{"compound": "monoclinic ZrO2", "system": "Ti(Zr)–Sc(Zr) center, charge 0, spin 1/2, about C1 symmetry, nucleus: Zr with 7 O at 2.06 to 2.26 Å, 2.26 Å from the atom with the most spin", "method": "DD-PBE0 on HSE06 geometries", "remark": "a lower, rearranged state exists", "C_Q(⁹¹Zr) [MHz]": -32.5, "Voronoi spin population of the atom [electrons]": -0.013}